DFT results

Crystal & System & Method & Remark & E$_{bind}$ of S (isolated-atom reference, positive = stable against loss of the atom), E$_{F}$ at the amorphous InGaZn$_{4}$O$_{7}$ CBM [eV] \\
\hline
defect complex of an oxygen vacancy and an added sulfur atom near the a-HfO$_{2}$/a-InGaZn$_{4}$O$_{7}$ heterointerface & 0.2 Å into the a-HfO$_{2}$ from interface 1 & r²SCAN & one site in one model; the defect moves or rebonds away from this site; a lower structure may be missing; includes a wider rearrangement of the stack; its depth differs with its charge; not checked against measurements & 1.41 \\